{"compound": "silver(I) sulfide (Ag2S)", "space_group": "Cmcm, #63", "system": "p-type conduction", "method": "HSE06 + SOC", "300 K Seebeck coefficient when doped to 1e+18 carriers per cubic centimeter [uV/K]": 622, "300 K Seebeck coefficient when doped to 1e+19 carriers per cubic centimeter [uV/K]": 424, "300 K Seebeck coefficient when doped to 1e+20 carriers per cubic centimeter [uV/K]": 231, "300 K Seebeck coefficient when doped to 1e+21 carriers per cubic centimeter [uV/K]": 84}
{"compound": "As2Ni4Sb2Zr3", "space_group": "I-42m, #121", "system": "CB electrons", "method": "r²SCAN + SOC", "remark": "The undoped crystal's own electrons and holes change the coefficient by 10 μV/K or more up to 10¹⁸ per cm³ at 600 K and up to 10¹⁹ at 900 K, and the second set's often at heavier doping and lower temperature too. Those values hang on the gap, and on giving electrons and holes the same relaxation time. r2SCAN usually makes a gap too narrow. HSE06 gives these bands a gap of 0.75 eV", "300 K Seebeck coefficient when doped to 1e+18 carriers per cubic centimeter [uV/K]": -436, "300 K Seebeck coefficient when doped to 1e+19 carriers per cubic centimeter [uV/K]": -249, "300 K Seebeck coefficient when doped to 1e+20 carriers per cubic centimeter [uV/K]": -137, "300 K Seebeck coefficient when doped to 1e+21 carriers per cubic centimeter [uV/K]": -63}
{"compound": "barium aluminum tantalate (Ba2AlTaO6)", "space_group": "Fm-3m, #225", "system": "CB electrons", "method": "HSE06 + SOC", "300 K Seebeck coefficient when doped to 1e+18 carriers per cubic centimeter [uV/K]": -570, "300 K Seebeck coefficient when doped to 1e+19 carriers per cubic centimeter [uV/K]": -374, "300 K Seebeck coefficient when doped to 1e+20 carriers per cubic centimeter [uV/K]": -191, "300 K Seebeck coefficient when doped to 1e+21 carriers per cubic centimeter [uV/K]": -76}
{"compound": "YBS3", "space_group": "P21/c", "system": "electrons", "method": "HSE06 + SOC", "300 K Seebeck coefficient when doped to 1e+18 carriers per cubic centimeter [uV/K]": -544, "300 K Seebeck coefficient when doped to 1e+19 carriers per cubic centimeter [uV/K]": -348, "300 K Seebeck coefficient when doped to 1e+20 carriers per cubic centimeter [uV/K]": -174, "300 K Seebeck coefficient when doped to 1e+21 carriers per cubic centimeter [uV/K]": -75}